Simulation summary

1. VTaTi2Si4 (Pmm2): PBE average DOS within approximately ±0.4 eV of the Fermi level 0.576 states/eV per atom
2. Bi3Sn3Th2 (R-3m): PBEsol average DOS within approximately ±0.4 eV of the Fermi level 0.582 states/eV per atom
3. ordered Ta0.5Nb0.5WSe4 (Pmm2): PBE+D3(BJ) average DOS within approximately ±0.4 eV of the Fermi level 0.377 states/eV per atom
4. tetragonal Cu3Ba2YO6, carbon at the oxygen position (CO) (6-fold site), 8.33% C: PBE average DOS within approximately ±0.4 eV of the Fermi level 0.175 states/eV per atom
5. SnPtCdLi (F-43m), neutral tin on the platinum site (SnPt), 32-atom cell: LDA average DOS within approximately ±0.4 eV of the Fermi level 0.261 states/eV per atom
6. ZrMoSe2Te2 (P3m1): rev-vdW-DF2 average DOS within approximately ±0.4 eV of the Fermi level 0.453 states/eV per atom
7. HfTaNbC3 (Imm2): PBEsol average DOS within approximately ±0.4 eV of the Fermi level 0.286 states/eV per atom
8. HfTiSi4 (P-1): PBE average DOS within approximately ±0.4 eV of the Fermi level 0.281 states/eV per atom
9. Cu2Zn3Sr (P6/mmm): PBEsol average DOS within approximately ±0.4 eV of the Fermi level 0.477 states/eV per atom, highest Γ-point phonon frequency of the simulation cell 220.4 cm-1, ΔH_mix relative to SrCu5 (P6/mmm) and SrZn5 (P6/mmm) -24.03 meV per atom
10. SeS3 (Im-3m): rev-vdW-DF2 average DOS within approximately ±0.4 eV of the Fermi level 0.506 states/eV per atom
11. ThReB4 (Cmmm): LDA average DOS within approximately ±0.4 eV of the Fermi level 0.276 states/eV per atom
12. MnCrFe8B4Si2 (I4/m): TPSS average DOS within approximately ±0.4 eV of the Fermi level 0.804 states/eV per atom, spin polarisation of the electronic states near the Fermi level -15.32 %, largest atomic spin magnetic moment 2.084 Bohr magnetons
13. Co2Mn2N (Cmmm): PBEsol average DOS within approximately ±0.4 eV of the Fermi level 0.826 states/eV per atom, spin polarisation of the electronic states near the Fermi level 17.37 %, largest atomic spin magnetic moment 2.073 Bohr magnetons
14. β-tin Si (I41/amd), neutral C interstitial, 32-atom cell: r2SCAN average DOS within approximately ±0.4 eV of the Fermi level 0.343 states/eV per atom
15. Si3C (P-4m2), neutral vacant carbon site (VC), 32-atom cell: BLYP average DOS within approximately ±0.4 eV of the Fermi level 0.187 states/eV per atom
16. HfTi2N3 (P-3m1): PBE average DOS within approximately ±0.4 eV of the Fermi level 0.376 states/eV per atom
17. Cr2CGe MAX phase (P63/mmc): PBEsol average DOS within approximately ±0.4 eV of the Fermi level 0.979 states/eV per atom
18. MoSi2 (Fmmm), under +0.75% of biaxial strain in the (110) plane: LDA average DOS within approximately ±0.4 eV of the Fermi level 0.139 states/eV per atom
19. Cu3SbSe4 (I-42m), palladium at the copper position (PdCu) (site 1 of 2), 1 in 12: PBE average DOS within approximately ±0.4 eV of the Fermi level 0.517 states/eV per atom
20. NbTiN2 (P4/mmm): PBEsol average DOS within approximately ±0.4 eV of the Fermi level 0.443 states/eV per atom
21. Zr2CSn MAX phase, germanium at the tin position (GeSn), 25% Ge: PBE average DOS within approximately ±0.4 eV of the Fermi level 0.377 states/eV per atom
22. ordered Ge0.75Sn0.25 (P-4m2): WC average DOS within approximately ±0.4 eV of the Fermi level 0.083 states/eV per atom
23. Al2InN2As (I-4m2), iron at the indium position (FeIn), 1 in 5: LDA average DOS within approximately ±0.4 eV of the Fermi level 0.285 states/eV per atom, spin polarisation of the electronic states near the Fermi level -36.59 %, net μ_spin per cell 3.818 Bohr magnetons, largest atomic spin magnetic moment 2.991 Bohr magnetons
24. ReHgO3 (Pm-3m), indium at the rhenium position (InRe), 1 in 8: r2SCAN average DOS within approximately ±0.4 eV of the Fermi level 0.518 states/eV per atom
25. nickeline (NiAs) (P6_3/mmc), neutral vacant nickel site (VNi), 32-atom cell: PBE average DOS within approximately ±0.4 eV of the Fermi level 0.588 states/eV per atom
26. Ga4In2P3Sb3 (Pmm2): PBE average DOS within approximately ±0.4 eV of the Fermi level 0.045 states/eV per atom
27. Ta6CN2 (P312), neutral vacant nitrogen site (VN) (site 1 of 2), 27-atom cell: PBE average DOS within approximately ±0.4 eV of the Fermi level 0.456 states/eV per atom
28. ZrGeSi (110) (F222), 6.6 Å film: PBEsol average DOS within approximately ±0.4 eV of the Fermi level 0.565 states/eV per atom
29. TiMoN2 (P63/mmc), Fe substituting for Ti, 1 in 8: PBEsol average DOS within approximately ±0.4 eV of the Fermi level 0.438 states/eV per atom, spin polarisation of the electronic states near the Fermi level 6.56 %, net μ_spin per cell 0.991 Bohr magnetons, largest atomic spin magnetic moment 1.481 Bohr magnetons
30. TlAlTi6N2 (Fm-3m), neutral vacant aluminum site (VAl), 40-atom cell: PBE (remark: doubtful: the average over energy may be far from the value at the Fermi level itself, and can even change the other way) average DOS within approximately ±0.4 eV of the Fermi level 0.951 states/eV per atom
31. TiN (I4/mmm), carbon at the nitrogen position (CN), under -0.75% of biaxial strain in the (001) plane, 6.25% C: PBEsol average DOS within approximately ±0.4 eV of the Fermi level 0.395 states/eV per atom
32. Si2CGe (Pmm2): PBEsol+D3 average DOS within approximately ±0.4 eV of the Fermi level 0.107 states/eV per atom